DFT results

With DFT-HSE06, we obtain for rhombohedral Mg2Hg3Se3Te2 (space group R3m, no. 160) (+3% biaxial strain in (0001), no Poisson relaxation) a strain energy per atom of 16.66 meV atom⁻¹ and a direction-averaged in-plane stress σ_ip (positive for tension) of 2.710 GPa.
Calculations on hexagonal beryllium nitride (-1.2% (0001) biaxial strain) with PET-OMAD-S (machine-learned potential) yield a strain energy per atom of 3.610 meV atom⁻¹ and a direction-averaged in-plane stress σ_ip (positive for tension) of -7.254 GPa.
Calculations on rhombohedral magnesium cadmium zinc selenide Mg2CdZn2Se5 (space group R3m, no. 160) (+1.5% biaxial strain in (0001), no Poisson relaxation) with DFT-r2SCAN yield a strain energy per atom of 4.393 meV atom⁻¹ and a direction-averaged in-plane stress σ_ip (positive for tension) of 1.794 GPa.
Calculations on omega-niobium (space group P6/mmm, no. 191) (under uniaxial strain of -1.5% in the [1-100] direction) with EAM (force field) yield a strain energy per atom of 0.970 meV atom⁻¹ and a uniaxial normal stress (compression negative) of -1.122 GPa.
With PET-MAD-S 1.6 (machine-learned potential), we obtain for tetragonal HfTiAu2 intermetallic (space group P4mm, no. 99) (-2.25% biaxial strain in (001), no Poisson relaxation) a strain energy per atom of 17.96 meV atom⁻¹ and a direction-averaged in-plane stress σ_ip (positive for tension) of -7.457 GPa.
With PET-OMat-S (machine-learned potential), we obtain for cubic Nb3Rh intermetallic (space group Pm-3n, no. 223) (under uniaxial strain of -0.5% in the [110] direction) a strain energy per atom of 0.279 meV atom⁻¹ and a uniaxial normal stress (compression negative) of -1.056 GPa.
With MACE-MPA-0 (machine-learned potential), we obtain for trigonal tantalum niobium sulfide TaNb5S6 (space group P-31m, no. 162) (+2% (0001) biaxial strain) a strain energy per atom of 10.70 meV atom⁻¹ and a direction-averaged in-plane stress σ_ip (positive for tension) of 5.455 GPa.
Calculations on Pb3CdTe4 (space group Pmmm) (-1% biaxial strain in the (001) plane) with DFT-r2SCAN yield a strain energy per atom of 1.827 meV atom⁻¹ and a direction-averaged in-plane stress σ_ip (positive for tension) of -0.896 GPa.
Calculations on rutile tin dioxide (under uniaxial strain of -3% in the [110] direction) with rigid-ion Morse (force field) yield a strain energy per atom of 14.01 meV atom⁻¹ and a uniaxial normal stress (compression negative) of -12.85 GPa.
With r2SCAN+D3(BJ)-ATM, we obtain for orthorhombic In3AlP3As (space group Amm2, no. 38) (+1.2% (010) biaxial strain) a strain energy per atom of 3.142 meV atom⁻¹ and a direction-averaged in-plane stress σ_ip (positive for tension) of 1.681 GPa.
Calculations on rhombohedral zinc indium fluoride ZnInF6 (space group R-3, no. 148) (+3.6% shear deformation between [0001] and [1-100]) with PET-MAD-S 1.6 (machine-learned potential) yield a strain energy per atom of 2.059 meV atom⁻¹ and a shear stress of 1.362 GPa.
Calculations on Li2Mg2TlGaO6 (space group C2) (+1.5% biaxial strain in the (001) plane, other dimensions held) with DFT-PBEsol yield a strain energy per atom of 4.203 meV atom⁻¹ and a direction-averaged in-plane stress σ_ip (positive for tension) of 4.359 GPa.
Calculations on tetragonal BaCdIn3 intermetallic (space group I-4m2, no. 119) (under uniaxial strain of +2% in the [100] direction, other dimensions fixed) with PET-MAD-S 1.6 (machine-learned potential) yield a strain energy per atom of 2.176 meV atom⁻¹ and a uniaxial normal stress (compression negative) of 1.217 GPa.
With PET-OMat-S (machine-learned potential), we obtain for rhombohedral Zr2VAl3 intermetallic (space group R-3m, no. 166) (under uniaxial strain of -1.2% in the [0001] direction) a strain energy per atom of 1.324 meV atom⁻¹ and a uniaxial normal stress (compression negative) of -1.911 GPa.
With SevenNet-0 (machine-learned potential), we obtain for CoPt8 (space group I4/mmm) (+1.5% biaxial strain in the (001) plane, other dimensions held) a strain energy per atom of 9.509 meV atom⁻¹ and a direction-averaged in-plane stress σ_ip (positive for tension) of 6.464 GPa.
With DFT-r2SCAN, we obtain for monoclinic KAsF4 (space group C2, no. 5) (+0.75% (001) biaxial strain) a strain energy per atom of 0.184 meV atom⁻¹ and a direction-averaged in-plane stress σ_ip (positive for tension) of 0.229 GPa.